{"formula": "cod adsorbed on Rh(111)", "case": "cod: 1,5-cyclooctadiene", "xc": "r2SCAN+rVV10//rev-vdW-DF2", "remark": "the same calculation in rev-vdW-DF2 missed its lab check; the slab's lower magnetic state isn't used", "adsorption energy, with more negative values meaning stronger binding [eV]": -2.57, "formation energy ΔE_f with respect to gaseous CH₄ and H₂ [eV]": 6.64}